When CaYAgGe (C2/m) is calculated with GGA-PBE, the lattice parameter along the a axis is 11.04 Å, the unit-cell edge length b is 4.189 Å, the length of lattice vector c is 8.715 Å, the ρ is 5.103 g/cm^3, the average nearest-neighbor distance is 2.899 Å and the cell angle beta (conventional cell) is 92.35 °.

When ordered CdSe0.75Te0.25 (P3m1, No. 156) is calculated with GGA-PBE, the lattice parameter along the a axis is 4.460 Å and the length of lattice vector c is 14.57 Å.

We ran GGA-PBE on a sheet of yttrium fluoride YF (remark: doubtful: the cell's symmetry or starting geometry may have kept it from a lower structure) and found that its lattice parameter along the a axis is 3.625 Å.

When TiSiO4 (Pmn2_1, No. 31) is calculated with GGA-PBE, the lattice parameter along the a axis is 2.828 Å, the unit-cell edge length b is 8.979 Å and the length of lattice vector c is 4.419 Å.

We ran GGA-PBE on the point defect N_O in PbSiO3 (Pm-3m, No. 221) (substitution level 1/24) and found that its lattice parameter along the a axis is 3.743 Å, its average nearest-neighbor distance at the 2-coordinate dopant site is 1.877 Å and its per-atom volume change ΔV/V0 is 0.005 %.

When the point defect Mn_Al (site 1 of 2) in indium gallium aluminum nitride InGa3Al2N6 (Cm, No. 8) (dopant: Mn, 16.7%) is calculated with r²SCAN, the lattice parameter along the a axis is 11.91 Å, the unit-cell edge length b is 3.230 Å, the length of lattice vector c is 7.599 Å, the average nearest-neighbor distance at the 4-coordinate dopant site is 1.998 Å and the per-atom volume change ΔV/V0 is 0.716 %.

We ran GGA-PBEsol on the magnesium hafnium titanium oxide MgHfTiO5 (C2/m, No. 12) and found that its lattice parameter along the a axis is 10.00 Å, its unit-cell edge length b is 3.846 Å and its length of lattice vector c is 10.15 Å.

When a (100) film of vanadium oxide VO2 (thickness: approx. 11 Å) is calculated with GGA-PBEsol, the lattice parameter along the a axis is 2.805 Å, the unit-cell edge length b is 4.537 Å, the average nearest-neighbor distance is 1.846 Å and the vertical distance between the top and bottom atoms is 11.10 Å.